With PET-OMat-S (machine-learned potential), we obtain for Cs2CaMn2Te4 (C2/m) (+1.6% biaxial strain in the (010) plane) an energy relative to the unstrained cell of 2.125 meV/atom and a mean in-plane stress, positive in tension of 0.537 GPa.

Calculations on Ag2GeS3 (Cc, no. 9) (+1.5% (001) biaxial strain) with DFT (PBEsol) yield an energy relative to the unstrained cell of 2.712 meV/atom and a mean in-plane stress, positive in tension of 1.440 GPa.

With r2SCAN meta-GGA, we obtain for BaTiS4 (C2/c, no. 15) (-2% (100) biaxial strain) an energy relative to the unstrained cell of 5.884 meV/atom and a mean in-plane stress, positive in tension of -1.631 GPa.

Calculations on NpCo2 (Fd-3m) (+2.25% biaxial strain in the (001) plane, other dimensions held) with MACE-MPA-0 (machine-learned potential) yield an energy relative to the unstrained cell of 14.09 meV/atom and a mean in-plane stress, positive in tension of 6.752 GPa.

With PET-OMat-S (machine-learned potential), we obtain for B5AlP5As (P3m1, no. 156) ([11-20] axis strained uniaxially by -1.5%) an energy relative to the unstrained cell of 2.524 meV/atom and a uniaxial stress, positive in tension of -4.020 GPa.

Calculations on Pd9CuSn2 (P4/mmm, no. 123) ([110] axis strained uniaxially by +2%) with PET-OMat-S (machine-learned potential) yield an energy relative to the unstrained cell of 1.798 meV/atom and a uniaxial stress, positive in tension of 1.772 GPa.

Calculations on CdHgSeTe (Pmm2, no. 25) (+2% (010) biaxial strain) with Stillinger-Weber (force field) yield an energy relative to the unstrained cell of 6.088 meV/atom and a mean in-plane stress, positive in tension of 1.549 GPa.

Calculations on palladosilicide (Pd2Si) ([11-20] axis strained uniaxially by -0.75%) with SevenNet-0 (machine-learned potential) yield an energy relative to the unstrained cell of 0.155 meV/atom and a uniaxial stress, positive in tension of -0.453 GPa.

Calculations on SnSi4Ge4C (Cm, no. 8) (+1.5% (100) biaxial strain) with HSE06 hybrid DFT yield an energy relative to the unstrained cell of 5.316 meV/atom and a mean in-plane stress, positive in tension of 2.788 GPa.

With MS-B86bl, we obtain for Cd3CaO4 (Cmmm, no. 65) (-0.5% (001) biaxial strain) an energy relative to the unstrained cell of 0.156 meV/atom and a mean in-plane stress, positive in tension of -1.201 GPa.

With DFT (PBEsol), we obtain for Sr4Li3AgTe4F4 (I-42m, no. 121) ([110] axis strained uniaxially by -3%) an energy relative to the unstrained cell of 4.469 meV/atom and a uniaxial stress, positive in tension of -2.228 GPa.

Calculations on Ti3Co3RuAl (C2221, no. 20) (sheared by +6.75% between the [100] and [010] axes) with CHGNet 0.3.0 (machine-learned potential) yield an energy relative to the unstrained cell of 6.273 meV/atom and a shear stress of 2.351 GPa.

With r2SCAN meta-GGA, we obtain for AuNiSn (P-62m) (+1.6% biaxial strain in the (11-20) plane) (remark: doubtful) an energy relative to the unstrained cell of 0.627 meV/atom.

Calculations on Y5PAs4 (Immm, no. 71) ((001) biaxial strain, ε∥ = +2.4%, ε⊥ = 0) with PET-OMat-S (machine-learned potential) yield an energy relative to the unstrained cell of 15.05 meV/atom and a mean in-plane stress, positive in tension of 3.921 GPa.

Calculations on RuWMoO8 (Cm, no. 8) ((100) biaxial strain, ε∥ = +1.5%, ε⊥ = 0) with DFT (PBEsol) (remark: doubtful) yield an energy relative to the unstrained cell of 8.833 meV/atom.

Calculations on TaZn7 (Fm-3m, no. 225) (+3% [111] uniaxial strain, lateral dimensions fixed) with PET-OMAD-S (machine-learned potential) yield an energy relative to the unstrained cell of 6.960 meV/atom and a uniaxial stress, positive in tension of 4.885 GPa.